| formula | space group | theory | volume [Å³ per atom] |
|---|---|---|---|
| CaCdCl6In2 | R3 | HSE06 hybrid DFT | 29.5 |
| Pb2HgSnTe4 | R3m | PET-OMAD-S (machine-learned potential) | 31.1 |